First-principles data

Crystal & Space group & Theory & Mean atomic volume [Å³ per atom] \\
\hline
WTiSiC₃ & #156 & PBEsol & 12 \\
SrMgZnF6 & P312 & SevenNet-0 (machine-learned potential) & 14 \\